- oxygen vacancy with incorporated fluorine near the interface between amorphous HfO2 and the amorphous InGaZn4O7 beneath it, 1.0 Å from interface 1 on the amorphous HfO2 side: HISS (remark: one site in one model; the defect moves or rebonds away from this site; a lower structure may be missing; not checked against measurements) binding energy (positive if bound) relative to a free F atom (Fermi level at the VBM of amorphous InGaZn4O7) 1.26 eV, binding energy (positive if bound) relative to a free F atom (Fermi level at mid-gap of amorphous InGaZn4O7) 2.96 eV, binding energy (positive if bound) relative to a free F atom (Fermi level at the CBM of amorphous InGaZn4O7) 4.66 eV
- bilayer α-In2Se3 with oppositely polarized layers (tetrahedral sides inward) sliding from AcBbA BcCaB into AcBbA CaAbC registry, +1% in-plane biaxial strain, sites labeled bottom to top, uppercase for anions and lowercase for cations: rev-vdW-DF2 (remark: the same calculation in r2SCAN+rVV10 missed its lab check; a layer's own planes slip at some shifts, so it may keep its form only by symmetry; sensitive to the choice of valence shells) width of a shear domain wall (Frenkel-Kontorova model) 3.35 nm
- (2×2)-O/Ru(0001) (0.25 ML, hcp hollow), Si atom (bonded to H and 3 C) of intact adsorbed SiHMe3, adsorbed at an areal density of 0.99/nm²: RPBE ΔSCF on r²SCAN+rVV10 geometries (remark: not checked against measurements; at best metastable, as a reacted form is lower) core-level Si 2p3/2 binding-energy shift (relative to Si bonded to H and 3 C in gaseous SiHMe3, after adding the adsorbate-free surface's work function) -0.56 eV
- Co(CO)2 adsorbed on Si-terminated CoSi2(111) precovered with 16.1 Si per nm², 1.12 nm² cell: optB88-vdW//rev-vdW-DF2 (remark: the same calculation in rev-vdW-DF2 missed its lab check on clean surfaces) formation energy (against Co(s), CH4(g), H2O(g) and H2(g)) 2.41 eV, change in adsorption energy from the clean surface (positive if weaker) 0.34 eV
- a-SiCN:H with 39 at.% H (modeled as Si36N22C28H54), one CO2 molecule, diffusion bottleneck in a single cell, its center 1.9 Å from the closest atom of the guest-free glass, closest contact d(C–H) = 2.02 Å: r²SCAN on r²SCAN+rVV10 geometries (remark: not checked against measurements; the glass is a bond-switching model; for the intact gas, which may also react with the glass) barrier to permeation (highest point of the easiest path through the glass, relative to the free gas) 0.45 eV, barrier to diffusion (highest point of the easiest path through the glass, relative to the lowest site) 0.52 eV
- an extra Cu atom in amorphous W64B20N16, relaxed from the largest voids, mean over sites: r²SCAN (remark: this method missed its lab check; a learned potential made the glass; single hops understate the barrier to diffusion) barrier of the easiest single hop 1.68 eV, solution energy at the easiest hop's saddle (against bulk Cu) 2.57 eV
- [CoBr(H2O)5]⁺ in aqueous solution, oct., spin mult. 4: ωB97M-V/SMD//B3LYP-D4 with no outer waters intrinsic atomic orbital charge on Co 1.38 e, intrinsic atomic orbital charge on the Br ligand -0.80 e, mean intrinsic atomic orbital charge per water ligand 0.08 e, intrinsic atomic orbital charge on the most positive H 0.433 e, spin population on Co 2.79
- gas-phase dissociation AlH2(SMe) → AlH2 + SMe: CCSD(T)//ωB97X-D3(BJ) (remark: not checked against measurements) bond dissociation energy at 0 K 3.91 eV
- calcium-doped Hf0.5Zr0.5O2 in the polar Pca2_1 phase, Ca on 3.12% of cation sites with compensating V_O on 1.56% of O sites, on a (111) polar-phase template at +1% epitaxial strain, in its own energetically favored orientation, one Zr16Hf15CaO63 quasirandom configuration: PBEsol (remark: not checked against measurements) calculated band gap (counting any defect levels) 3.55 eV
- SiH3⁺ + I + 2e⁻ channel in electron ionization of gaseous SiH3I: B2GP-PLYP-D3(BJ)//ωB97X-D3(BJ) (remark: not checked against measurements) thermochemical threshold energy at 0 K 11.12 eV
- a-In–Ga–Zn–O with cation ratio In:Ga:Zn = 2:2:1, Zn atom (bonded to 5 O at 1.98 to 2.18 Å), pristine, quenched model 8: HSE06 on r²SCAN geometries (remark: such values missed their lab check; a learned potential made the glass) quadrupole coupling C_Q of ⁶⁷Zn -22.6 MHz
- CrB-type VB, r²SCAN meta-GGA geometry, axes labelled b, a, c from longest to shortest: r²SCAN + Boltzmann transport with a constant relaxation time (remark: this method missed its lab check on Hall coefficients for a constant mean free path) ordinary weak-field Hall coefficient at 295 K (negative if electron-like) (field along a) -6.57 ×10⁻¹⁰ m³/C, ordinary weak-field Hall coefficient at 295 K (negative if electron-like) (field along b) -3.32 ×10⁻¹⁰ m³/C, ordinary weak-field Hall coefficient at 295 K (negative if electron-like) (field along c) -10.2 ×10⁻¹⁰ m³/C, ordinary weak-field Hall coefficient at 295 K (negative if electron-like) (averaged over directions) -6.68 ×10⁻¹⁰ m³/C
- SiO2 on the polar planes of GaN, Ga atom (bonded to 3 N at 1.98 to 2.01 Å; 0.0 Å from the defect's centre; 0.6 Å into the GaN from the interface at the Ga face (0001) of GaN) at a Ga dangling bond (backed by three N) (charge 0; spin moment 1 μB; 0.6 Å into the GaN from the interface at the Ga face (0001) of GaN) in a stack: HSE06 ΔSCF (remark: atoms' shifts narrowly missed their lab check; one small model of the interface; the mean of any spin-split line) core-level Ga 2p binding-energy shift (relative to the mean line inside the GaN without the defect) -0.32 eV
- polar orthorhombic (Pca21) ZrO2 with Gd on 6.25% of the cation sites and F on 3.12% of the anion sites, stress-free, one quasi-random Zr30Gd2O62F2 cell, lowest unconstrained path found for polarization reversal in 32 formula units: HSE06 on r²SCAN+rVV10 geometries (remark: not checked against measurements) switching barrier 35.2 meV per formula unit
- MoO2I2 on the Si-terminated (110) surface of Mo5Si3: rev-vdW-DF2 longest Mo-O bond length within the adsorbate 2.23 Å
- GaN, fluorine–phosphorus complex (F(i)–P(N)), charge +1, atom: P with 1 F at 1.68 Å and 3 Ga at 2.20 to 2.22 Å, part of the defect: HSE06 ΔSCF on r²SCAN geometries (remark: such values missed their lab check, which had only other elements) core-level P 2p binding-energy shift (relative to P on Ga's site at charge +2) -3.72 eV
- low-density non-crystalline InGaZnO4 (mass density 5.53 g/cm³), O atom (neighbours Ga at 1.85 Å (which has 4 O), In at 2.07 Å (4 O), In at 2.16 Å (5 O); 2.84 Å from the defect) at an O vacancy (charge +2; the missing O was bonded to 1 In, 1 Ga and 1 Zn; nearest metals Ga at 1.8 Å, Zn at 1.8 Å, In at 2.2 Å, Zn at 2.8 Å and Zn at 3.3 Å): r²SCAN with half a core hole (remark: such values missed their lab check; a learned potential made the glass) shift of the onset of the O K-edge absorption (relative to the same atom without the defect) -0.62 eV, shift of the centroid of the O K-edge absorption (relative to the same atom without the defect) -0.02 eV
- single Ag adatom on TiN(111) with 1 ML of O occupying the sites of the next N layer, no reaction with the surface: PBEsol (remark: the same calculation in r2SCAN+rVV10 missed its lab check; an idealized termination) binding energy against the free atom (positive if bound) 1.10 eV
- hydroxylated α-Al2O3(0001), with 15.3 bridging OH per nm², C atom (in C2H5Al; bonded to 3 H and C) of the adsorbed product of the step O-H* + O-AlEt2* → (O)2AlEt* + C2H6 (earlier: AlEt3 monomer binds at O-H and loses Et as C2H6), coverage 0.73 per nm²: PBEsol ΔSCF on r²SCAN+rVV10 geometries (remark: its lab check passed, but had no case like this; the product may have lower forms) core-level C 1s binding energy (from the vacuum level of the adsorbate-free surface, calibrated to one measured line) 289.28 eV
- amorphous SiO2 with 4.1 OH per 100 Å² of surface, reaction [C2H3O2]* + AlMe2(OiPr) → Me* + [C2H3O2]AlMe(OiPr) (AlMe2(OiPr) = isopropoxodimethylaluminium) at a full inhibitor layer of acetic acid (bound by AcOH + OH* → C2H3O2* + H2O; 3.4 per nm²), simulation cell cross-section 1.45 nm²: r²SCAN+rVV10 (remark: not checked against measurements; an unconfirmed saddle; one patch of a glass that a learned potential made; the slab has a lower form) transition-state energy (relative to the separated reactants) 0.09 eV, activation barrier (from the adsorbed state) 1.56 eV
- isolated N adatom on W(110): RPBE (remark: the same calculation in r2SCAN+rVV10 missed its lab check on barriers) hopping diffusion barrier in the easiest direction 0.586 eV
- isolated slab with 5 metal-atom layers built from bulk P42/nmc ZrO2 in the (101) orientation, Miller indices referred to a 3.6 × 3.6 × 5.2 Å cell, 2 H2O adsorbed per 45 Å² surface cell on each side: r²SCAN+rVV10 (remark: the same calculation in HSE06 missed its lab check; sensitive to the arrangement of H; the k-mesh can miss a band edge) ionisation energy (from the bulk band edge, mean of both faces) 6.97 eV
- 4H-SiC (P63mc) with a substitutional P concentration of 1.0×10²¹/cm³ (2.08% of Si lattice sites), periodically repeated neutral dopants, k site coordinated by 4 C, r2SCAN lattice constants of the pristine host, site symmetry 3m, no SOC: r²SCAN (remark: not checked against measurements; another form is close in energy, and other methods may prefer it) dopant scattering potential for electrons (rms matrix element times cell volume, between states 1.18 Å⁻¹ apart and 0.00 eV from the band edge) 18 eV Å³
- SrZrO3 perovskite, (111) film, -2% epitaxial strain, P21/c structure: DD-PBE0 on r²SCAN+rVV10 geometries (remark: not checked against measurements) calculated band gap 5.83 eV